Formula & Symmetry & System & Theory & Remark & top zone-centre optical mode [cm-1] & expt. \\
\hline
GeS & R3m & - & LDA & without LO-TO splitting & 155 & - \\
TiNbSi2 & Pmmm & - & LDA & without LO-TO splitting & 407 & - \\
Cd$_{2}$SO$_{4}$ & P2/c, #13 & - & SevenNet-l3i5 (machine-learned potential) & doubtful: it relaxed to a cell whose proportions differ from the given one's by over 8%; without LO-TO splitting & 1030 & - \\
4H-Ge & P63/mmc & +3% biaxial strain in the (10-10) plane, other dimensions held & PBEsol & doubtful: the k-mesh, or the interpolation on it, may be too coarse; without LO-TO splitting & 272 & unstrained Ge (diamond, Fd-3m): highest zone-centre phonon 300.7 cm⁻¹ (single crystal, 298 K, Raman scattering) \\
SiGe$_{7}$ & P$\bar{4}$3m, #215 & -0.8% biaxial strain in the (111) plane & GFN1-xTB (tight binding) & without LO-TO splitting & 316 & - \\
CaMgPt3O8 & R3m & - & SevenNet-0 (machine-learned potential) & without LO-TO splitting & 578 & - \\
FeNiS$_{2}$ & Fd$\bar{3}$m, #227 & - & PET-OMat-S (machine-learned potential) & without LO-TO splitting & 310 & - \\
Ga2PAs & P3m1 & at 4.5 GPa & GFN1-xTB (tight binding) & without LO-TO splitting & 337 & - \\
HfVMo$_{2}$ & P2/m, #10 & - & PBEsol & without LO-TO splitting & 265 & - \\
Ga3AsP2O12 & C2 & +1.6% biaxial strain in the (100) plane, other dimensions held & r2SCAN & without LO-TO splitting & 1184 & - \\
Mg$_{2}$GaVP$_{4}$ & I$\bar{4}$, #82 & +1% biaxial strain in the (100) plane & PET-OMAD-S (machine-learned potential) & without LO-TO splitting & 417 & - \\
TiNb5N6 & Cmmm & - & PET-OMAD-S (machine-learned potential) & without LO-TO splitting & 613 & - \\
BaSrMg4 & P63mc & - & PET-OMat-S (machine-learned potential) & without LO-TO splitting & 212 & - \\
SnPbSSe & P3m1 & - & rev-vdW-DF2 & without LO-TO splitting & 162 & - \\
NaLiClBr & R3m, #160 & at 0.5 GPa & PBE & without LO-TO splitting & 294 & - \\
HfSSe & C2/m & +3.6% shear strain between [010] and [100] & rev-vdW-DF2 & without LO-TO splitting & 306 & - \\
Au$_{3}$In & Pm$\bar{3}$m, #221 & - & r2SCAN & without LO-TO splitting & 131 & - \\
Y$_{2}$ScBiO$_{6}$ & R3, #146 & - & SevenNet-0 (machine-learned potential) & without LO-TO splitting & 557 & - \\
MgScTe2I & I-4m2 & - & PBE & without LO-TO splitting & 264 & - \\
CaCd$_{2}$P$_{2}$ & P$\bar{3}$m1, #164 & at 3 GPa & PBEsol & without LO-TO splitting & 270 & - \\
ReSSe & P$\bar{3}$m1, #164 & - & vdW-DF-cx & without LO-TO splitting & 378 & - \\
InAlN$_{2}$ & R$\bar{3}$m, #166 & - & rev-vdW-DF2 & without LO-TO splitting & 592 & - \\
PbSnS$_{2}$ & R$\bar{3}$m, #166 & - & LDA & without LO-TO splitting & 232 & - \\
rutile titanium dioxide & P4$_{2}$/mnm, #136 & +1% uniaxial strain along [001] & Buckingham (force field) & without LO-TO splitting & 869 & unstrained TiO2 (rutile, P42/mnm): highest zone-centre phonon 826 cm⁻¹ (single crystal, B2g mode) \\